Computed values

LaTi₂BiO₆ in R32, No. 155 by MACE-MPA-0 (machine-learned potential) (remark: without LO-TO splitting) → ω_max(Γ) 548 cm-1